* hexagonal lanthanum oxide (space group P-3m1), Zr_La-V_La, net charge -2 e: r2SCAN Bader charge of O (one atom 1.4 Å from the defect's centre) -1.32 e, Bader charge of O (one atom 1.9 Å from the defect's centre) -1.39 e, Bader charge of O (one atom 3.0 Å from the defect's centre) -1.37 e, Bader charge of O (mean over 2 atoms 3.1 Å from the defect's centre) -1.35 e, Bader charge of La (one atom 3.2 Å from the defect's centre) 2.08 e, Bader charge of O (one atom 3.6 Å from the defect's centre) -1.42 e
* α-cristobalite SiO2 (101) with silanol number αOH = 4.9 nm⁻² (single silanols), surface O atom (bonded to H and Si, and to Ga of the adsorbate; donating an H bond to O; level with the adsorbate-free surface's top heavy atom) beside intact adsorbed Ga(iPr)3, at a coverage of 0.61/nm²: r2SCAN on r2SCAN+rVV10 geometries Bader charge of O (ground state) -1.48 e, Bader charge of O (with the core hole, counting its charge) -0.93 e
* zirconia (space group P42/nmc), tetragonal phase: r2SCAN Bader charge of O (on the site beside 4 Zr) -1.34 e, Bader charge of Zr (on the site beside 8 O) 2.69 e
* beta-gallium oxide, N_O-Zr_Ga, charge state 0, O site with 4 Ga neighbours at 1.87–2.07 Å and Ga site with 6 O neighbours at 1.94–2.07 Å: r2SCAN Bader charge of O (one atom 2.2 Å from the defect's centre) -1.31 e, Bader charge of O (one atom 2.3 Å from the defect's centre) -1.34 e, Bader charge of Ga (one atom 2.3 Å from the defect's centre) 1.95 e, Bader charge of O (one atom 2.4 Å from the defect's centre) -1.32 e, Bader charge of Ga (one atom 2.4 Å from the defect's centre) 1.94 e, Bader charge of O (one atom 2.5 Å from the defect's centre) -1.34 e
* hydroxylated monoclinic HfO2(001), with 7.6 bridging OH per nm², surface O atom (bonded to 2 Hf, and to Si of the adsorbate; 0.7 Å below the adsorbate-free surface's top heavy atom; one of 2 alike) beside the adsorbed product of the step O-H* + Si2Cl6 → O-Si(SiCl3)Cl2* + HCl (SiCl3 = trichlorosilyl), coverage 0.95 per nm²: r2SCAN on r2SCAN+rVV10 geometries (remark: the product may have lower forms) Bader charge of O (ground state) -1.47 e, Bader charge of O (with the core hole, counting its charge) -0.88 e, range of the initial-state O 1s shifts over the like atoms (highest less lowest) 0.29 eV
* bare, unpassivated (1-102) surface of the α polymorph of Al2O3, surface O atom (bonded to H and 3 Al; donating an H bond to F; 0.2 Å above the adsorbate-free surface's top heavy atom) beside reacted HF (split into F (on Al) and H (on O)), at a coverage of 0.82/nm²: r2SCAN on r2SCAN+rVV10 geometries (remark: other products may be lower) Bader charge of O (ground state) -1.54 e, Bader charge of O (with the core hole, counting its charge) -0.96 e
* ordered Hf0.5Zr0.5O2 (space group Pc), N_O-Sr_Hf, polar orthorhombic polymorph, (001) planes occupied alternately by hafnium and zirconium, defect of net charge -1 at the oxygen position 2.12 to 2.24 Å from 2 Hf and 2.15 to 2.26 Å from 2 Zr: r2SCAN Bader charge of O (one atom 2.3 Å from the defect's centre) -1.32 e, Bader charge of O (one atom 2.4 Å from the defect's centre) -1.33 e, Bader charge of Hf (one atom 2.6 Å from the defect's centre) 2.58 e, Bader charge of Zr (one atom 2.6 Å from the defect's centre) 2.59 e, Bader charge of O (one atom 2.7 Å from the defect's centre, the lower in value of 2 sorts there) -1.30 e, Bader charge of O (one atom 2.7 Å from the defect's centre, the higher in value of 2 sorts there) -0.98 e
* cubic yttrium oxide (space group Ia-3), Hf_Y-V_O, q = -1, 6-fold coordinated Y site, host Y–O bond lengths 2.25–2.33 Å: r2SCAN (remark: the vacancy's electrons may be shared out unevenly) Bader charge of O (one atom 3.8 Å from the defect's centre) -1.48 e, Bader charge of Y (one atom 3.9 Å from the defect's centre) 2.19 e, Bader charge of Y (one atom 4.0 Å from the defect's centre) 2.21 e, Bader charge of Y (one atom 4.5 Å from the defect's centre) 2.11 e, Bader charge of Y (one atom 4.6 Å from the defect's centre) 2.12 e, Bader charge of Y (one atom 4.8 Å from the defect's centre) 2.10 e